Computed values

Zr₂WAg (space group P4/mmm, #123) by DFT-PBEsol → electronic density of states near the Fermi level (within about 0.2 eV) 0.884 states/eV per atom, avg. Fermi velocity v_F 3.788 10⁵ m/s